DFT results

vacuum-separated HfO2 (001) slab containing 6 cation planes and constructed from the non-centrosymmetric orthorhombic structure (space group Pca2_1), polar direction [001], 1×2 periodicity, 2 each of OH⁻/H⁺ adsorbed on the positive/negative surface, 2 Hf-site In and 1 V_O, all per 52 Å² cell, dopants in the film's center by one-shot HSE06 on r2SCAN+rVV10 orbitals and geometries (remark: not checked against measurements) -> solution energy (taking up bixbyite In2O3 and giving off monoclinic HfO2) 0.075 eV per In